Computed values

HfWN$_{2}$ (space group P$\bar{6}$m2, no. 187); r2SCAN+rVV10; electronic density of states near the Fermi level (within about 0.2 eV) 0.146 states/eV per atom
SiAl2 (space group P6222); PBEsol; cell volume per atom 15.6 Å³/atom